Simulation summary

| compound | symmetry | system | functional | remark | result | measured |
|---|---|---|---|---|---|---|
| Li2WO4 | Fd-3m | - | hybrid DFT (HSE06) | - | calculated energy gap 6.4 eV | Li2WO4 (R-3): optical gap 4.1 eV (direct-transition Tauc fit, Kubelka-Munk Tauc plot) |
| Co3Ir2Ga4Al | C2/m | (001) surface | DFT (r2SCAN) | - | work function Φ 5.0 eV | - |
| Ru$_{7}$Zr$_{8}$FeNiTe$_{8}$(110) | F-43m | - | r2SCAN+rVV10 | a learned potential puts a cut that couldn't be used 0.15 J/m² lower | semi-local DFT ionization potential (IP) 3.64 eV; χ (semilocal DFT) 3.21 eV | - |
| Cd$_{4}$Mg$_{4}$Se$_{3}$S$_{5}$ | P-4m2 | - | LAK | - | net magnetization 0.0 μ_B/atom | - |
| Sn$_{3}$SbI$_{5}$Cl$_{4}$ | P-1 | - | HSE06+D3 | - | calculated energy gap 2.9 eV | - |
| La$_{38}$As$_{31}$Te$_{10}$ | C2/m | - | r2SCAN+rVV10 | - | ρ$_{calc}$ 5.94 g/cc; signed distance to the hull of all other phases (positive above) 37 meV per atom; cohesion energy 5.37 eV per atom; D(E$_{F}$) 0.08 per eV per atom | - |
| Sc3Hf2Ga3 | P63/mcm | (10-10) surface | DFT (r2SCAN) | on the Sc side of (10−10), next to Sc | activation barrier E$_{a}$ for dissociative adsorption of CH$_{4}$(g) calculated with the r2SCAN functional 0.25 eV; DFT-r2SCAN reaction barrier for CH$_{4}$ dissociation from the adsorbed molecular precursor 0.50 eV; CH$_{4}$ dissociation TS energy (r2SCAN) 0.25 eV | - |
| CaAs$_{2}$O$_{6}$ | C2/c | - | DFT (r2SCAN) | - | modulus of elasticity in shear 23 GPa; Young modulus 59 GPa | - |